DFT results

(-111)-oriented monoclinic HfO2 after surface hydroxylation (2.3 × 10¹⁴ terminal and 2.3 × 10¹⁴ bridging OH groups/cm²), O atom (in C4H11O3Si; bonded to C and Si, and to Hf of the surface; one of 2 alike) of the adsorbed product of the step O-Si(OEt)3* + H2O → O-Si(OH)(OEt)2* + EtOH (earlier: Si(OEt)4 binds at O-H and loses OEt as EtOH), θ = 0.76 nm⁻²
functional: r²SCAN ΔSCF on r²SCAN+rVV10 geometries
remark: its lab check passed, but had no case like this; the product may have lower forms
O 1s binding energy (referenced to the vacuum level of the adsorbate-free surface, calibrated to one measured line): 537.25 eV
O 1s binding energy shift relative to the substrate peak: 2.05 eV
O 1s BE shift from the substrate line (initial-state part only): 1.03 eV
final-state component of the O 1s CLS (referenced to the substrate line): 1.02 eV

α-cristobalite SiO2(101) surface with 4.9 single silanol groups per nm², O atom (in CrHO3; bonded to Cr; one of 2 alike) of the adsorbed product of the step O-CrO2Cl* + H2O → O-CrO2(OH)* + HCl (earlier: CrO2Cl2 binds at O-H and loses Cl as HCl), θ = 0.61 nm⁻²
functional: r²SCAN ΔSCF on r²SCAN+rVV10 geometries
remark: its lab check passed, but had no case like this; the product may have lower forms; less sure, as electrons probably drifted into a level that the hole pulls down
O 1s binding energy (referenced to the vacuum level of the adsorbate-free surface, calibrated to one measured line): 537.19 eV
O 1s binding energy shift relative to the substrate peak: -0.78 eV
final-state component of the O 1s CLS (referenced to the substrate line): -1.50 eV